{"compound": "AlCuSiSe4", "space_group": "I-4", "method": "PET-MAD-S 1.6 (machine-learned potential)", "E_form [eV per atom]": -0.7}
{"compound": "Cu3CrTe3Se", "space_group": "R3m", "method": "HSE06", "mean atomic volume [Å3/atom]": 26}
{"compound": "Au2InZn3", "space_group": "P-4m2", "method": "r2SCAN", "remark": "doubtful", "mean density of states in a window of roughly ±0.2 eV centred on E_F [states/eV per atom]": 0.309}
{"compound": "SnTe2", "space_group": "P-3m1", "method": "rVV10", "lowest zone-centre optic mode frequency (negative when imaginary) [cm^-1]": 91.74}
{"compound": "Pt3AgMg4Sb4", "space_group": "P-43m", "method": "PET-OMAD-S (machine-learned potential)", "Hill shear modulus [GPa]": 30.65, "Hill Young's modulus E_H [GPa]": 81.96, "maximum zone-centre vibrational frequency of the computational cell [cm^-1]": 244.7, "E_mix (ref. MgPtSb and MgAgSb, both F-43m) [meV atom⁻¹]": 0.258, "Hill-averaged Poisson ratio": 0.337, "v_L (polycrystal) [km s⁻¹]": 3.856}
{"compound": "C40 VSi2", "space_group": "P6222", "method": "r2SCAN", "remark": "without LO-TO splitting", "ω_max(Γ) [cm^-1]": 428}
{"compound": "Sn6Si5Ge", "space_group": "Cm", "method": "r2SCAN", "ρ_calc [g/cm³]": 4.697, "mean NN distance [angstrom]": 2.493, "cell parameter a [angstrom]": 7.397, "b lattice parameter [angstrom]": 12.69, "cell parameter along the c axis [angstrom]": 7.399, "β angle of the conventional unit cell [°]": 109.6}
{"compound": "As4SO3", "space_group": "P1", "method": "HSE06+D3(BJ)", "remark": "doubtful: it includes the strain energy of another functional's geometry", "E_form [eV per atom]": -0.4}
{"compound": "Si3C", "space_group": "R-3m", "method": "PET-OMat-S (machine-learned potential)", "mean atomic volume [Å3/atom]": 15}
{"compound": "ordered Ba2Sn0.5Si0.5Te4", "space_group": "Pm", "method": "r2SCAN", "remark": "doubtful", "mean high-frequency relative permittivity": 6.497, "orientationally averaged refractive index in the long-wavelength limit": 2.549}
{"compound": "SnAgMg6", "space_group": "P4/mmm", "method": "HSE06", "remark": "without LO-TO splitting", "ω_max(Γ) [cm^-1]": 264}
{"compound": "PdIn2", "space_group": "P4/mmm", "method": "PBEsol", "mean density of states in a window of roughly ±0.2 eV centred on E_F [states/eV per atom]": 0.379, "mean Fermi velocity ⟨v_F⟩ [10⁵ m/s]": 9.780, "Hill shear modulus [GPa]": 23.44, "Hill Young's modulus E_H [GPa]": 64.13, "single-crystal elastic constant C11 [GPa]": 97.86, "single-crystal elastic constant C12 [GPa]": 55.19}